Calculations on the reaction Ru(CO)3(tmm·H)* + H2 → Ru(CO)2(tmm·H)(H2)* + CO on amorphous MoO3 with 4.1 OH per nm² (a model of molybdenum's native oxide), carrying the product of O-H* + Ru(tmm)(CO)3 → O-Ru(CO)3(tmm·H)* (1.46 nm² slab cell, gas phase at 10 Pa) with transition-state theory on r2SCAN+rVV10 (remark: not checked against measurements; one patch of a glass that a learned potential made; the ligand could probably leave far faster unaided; with estimated vibrations) yield an activation energy for reaction out of the adsorbed state from the Arrhenius equation at 250 °C of 1.63 eV, a log10 of the pre-exponential factor for the reaction from the adsorbed state in s⁻¹ at 250 °C of 13.5, a log10 k_fwd (k_fwd in s⁻¹, adsorbed reactant) at 250 °C of -2.2, a lg(k_rev/s⁻¹), T = 250 °C of 8.4 and a log10 of the fraction of impinging molecules that react at 250 °C of -13.2.
With r2SCAN+rVV10, we obtain for H2O adsorbed on a full inhibitor layer of N,N-dimethylaniline (bound by PhNMe2 → C8H10N* + ½ H2; 1.9 per nm²) on bare Ru(0001) (1.57 nm² cell) an adsorption-induced change in cell dipole moment, positive with the positive end outward of -0.04 e Å, a change in work function upon adsorption of 0.05 eV, a ΔE_ZPE of adsorption of 0.04 eV and an entropy change upon adsorption within the harmonic approximation, T = 250 °C, p = 1 bar of -115 J/(mol K).
Calculations on the reaction O-H* + InCp → O-In* + CpH (InCp = (cyclopentadienyl)indium) at a full inhibitor layer of (dimethylamino)trimethylsilane (bound by SiMe3(NMe2) + H* → SiC3H9* + C2H7N; 2.5 per nm²) on amorphous HfO2 with 6.7 OH per nm² (1.19 nm² cell, gas at 10 Pa) with transition-state theory on rev-vdW-DF2//r2SCAN+rVV10 (remark: not checked against measurements; one patch of a glass that a learned potential made; with estimated vibrations) yield an activation energy for reaction out of the adsorbed state from the Arrhenius equation at 250 °C of 1.04 eV, a log10 k_fwd (k_fwd in s⁻¹, adsorbed reactant) at 250 °C of 2.4, a lg(k_rev/s⁻¹), T = 250 °C of 5.2 and a log10 of the fraction of impinging molecules that react at 250 °C of -9.6.
With rev-vdW-DF2//r2SCAN+rVV10, we obtain for H2O adsorbed on a full inhibitor layer of 3-hexyne (bound by hexyne + H* → C6H11*; 2.8 per nm²) on native cobalt oxide, modelled as wurtzite CoO(0001) with 5.7 bridging OH/nm² (slab cell with a surface area of 1.40 nm²) (remark: r2SCAN+rVV10 missed its lab check on layers' densities and losses; includes a rearrangement of the surface; this method nearly closes the oxide's gap) an energy change on adsorption of the intact molecule (negative if bound) of -0.72 eV.
Calculations on the reaction [C6H6N]* + AlCl3 → Cl* + [C6H6N]AlCl2 at a full inhibitor layer of aniline (bound by aniline → C6H6N* + ½ H2; 5.4 per nm²), less one molecule per cell, on bare Cu(111) (1.48 nm² cell) with r2SCAN+rVV10 yield a reacting Al-N distance at the transition state of 2.97 Å, a reacting Al-Cl distance at the transition state of 2.17 Å and a reacting Cl-Cu distance at the transition state of 2.43 Å.
Calculations on Mo(CO)6 adsorbed on Si0.5Ge0.5(100) whose mixed Si-Ge dimers bear OH on Si and H on Ge, on alternating sides of the row (slab cell with a surface area of 1.22 nm²) with transition-state theory on rev-vdW-DF2//r2SCAN+rVV10 (remark: not checked against measurements; one random arrangement of the alloy) yield a log10 of the first-order rate constant for molecular desorption in s⁻¹ at 150 °C of 12.4.
Calculations on the reaction Mo(PhEt)2 → Mo(PhEt)* + PhEt (Mo(PhEt)2 = bis(ethylbenzene)molybdenum) on amorphous Al2O3 with a surface F density of 7.2 nm⁻² (2.22 nm² slab cell, gas phase at 10 Pa) with transition-state theory on rev-vdW-DF2//r2SCAN+rVV10 (remark: this method missed its lab check on sticking probabilities; a higher saddle may lie on the way; a lower path may exist; a structure isn't fully relaxed; one patch of a glass that a learned potential made; the saddle covers only part of the step; the slab has a lower form) yield a lg(r_net / s⁻¹) per site, competing pathways excluded, T = 150 °C of -14.9, a lg(r_net / s⁻¹) per site, competing pathways excluded, T = 250 °C of -12.1, a lg(r_net / s⁻¹) per site, competing pathways excluded, T = 350 °C of -10.3 and a lg(r_net / s⁻¹) per site, competing pathways excluded, T = 450 °C of -8.9.
With optB88-vdW//r2SCAN+rVV10, we obtain for the reaction O-[C10H23Si]* + HfCl4 → O-HfCl3* + [C10H23Si]Cl at a full inhibitor layer of (dimethylamino)dimethyl(octyl)silane (bound by SiMe2(nOct)(NMe2) + H* → SiC10H23* + C2H7N; 2.8 per nm²) on non-crystalline SiO2 with 4.1 surface OH groups per square nanometer (slab cell with a surface area of 1.45 nm²) (remark: not checked against measurements; one patch of a glass that a learned potential made; the slab has a lower form) an energy of the adsorbed products relative to the separated reactants of 1.27 eV and an energy of the separated products relative to the separated reactants of 1.13 eV.
With rev-vdW-DF2//r2SCAN+rVV10, we obtain for the reaction [C6H5N]H* + HfCl4 → [C6H5N]HfCl3* + HCl at a full inhibitor layer of aniline (bound by aniline → C6H6N* + ½ H2; 3.4 per nm²) on bare WC(0001), W termination (slab cell with a surface area of 0.88 nm²) (remark: not checked against measurements; from a constrained structure, not a true saddle; the layer has a lower form; the products lie above the transition state) an energy of the transition state with respect to the separated reactants of 0.42 eV.
Calculations on the reaction [C5H7O2]* + Zr(NMe2)4 → NMe2* + [C5H7O2]Zr(NMe2)3* (Zr(NMe2)4 = tetrakis(dimethylamido)zirconium) at a full inhibitor layer of acetylacetone (enol) (bound by Hacac + OH* → C5H7O2* + H2O; 3.0 per nm²) on hydroxylated monoclinic ZrO2(-111), with 4.5 bridging OH per nm² (1.33 nm² cell, gas at 10 Pa) with transition-state theory on ωB97M-V//r2SCAN+rVV10 (remark: not checked against measurements; a higher saddle may lie on the way; an unconfirmed saddle; other bonds change too; the product can fall back, so it assumes a further step that takes 1 s; with estimated vibrations) yield a lg(r_net / s⁻¹) per site, competing pathways excluded, T = 150 °C of -40.6, a lg(r_net / s⁻¹) per site, competing pathways excluded, T = 250 °C of -36.9 and a lg(r_net / s⁻¹) per site, competing pathways excluded, T = 350 °C of -34.4.
Calculations on H2 adsorbed on amorphous WO3 with 4.1 OH per nm² (a model of tungsten's native oxide), carrying the product of O-H* + Ru(dmpd)2 → O-Ru(dmpd)* + Hdmpd (1.46 nm² cell) with transition-state theory on r2SCAN+rVV10 (remark: not checked against measurements; one patch of a glass that a learned potential made; the precursor's own reaction is doubtful) yield an Arrhenius Ea for molecular desorption at 250 °C of 0.44 eV, a log10 A (s⁻¹), molecular desorption, 250 °C of 15.6, a log10 of the first-order rate constant for molecular desorption in s⁻¹ at 150 °C of 10.3, a log10 of the first-order rate constant for molecular desorption in s⁻¹ at 250 °C of 11.3, a log10 of the first-order rate constant for molecular desorption in s⁻¹ at 350 °C of 12.0 and a log10 of the first-order rate constant for molecular desorption in s⁻¹ at 450 °C of 12.5.
Calculations on the reaction Hf(OiPr)4 → Hf(OiPr)3* + OiPr* (Hf(OiPr)4 = tetraisopropoxohafnium) at a full inhibitor layer of aniline (bound by aniline → C6H6N* + ½ H2; 2.7 per nm²) on bare W(110) (1.48 nm² cell) with r2SCAN+rVV10 yield a reacting Hf-O distance at the transition state of 2.93 Å, a reacting Hf-W distance at the transition state of 4.21 Å and a reacting O-W distance at the transition state of 2.66 Å.